Calculated properties

crystalline Zr3WN4 gate on a-Al2O3, with 4.5 O/nm² at the interface by r2SCAN with HSE06 band edges (remark: a learned potential made the glass; doubtful) => p-type SBH 3.947 eV
crystalline IrNi gate on a-HfO2 by r2SCAN with HSE06 band edges (remark: a learned potential made the glass; doubtful) => p-type SBH 3.064 eV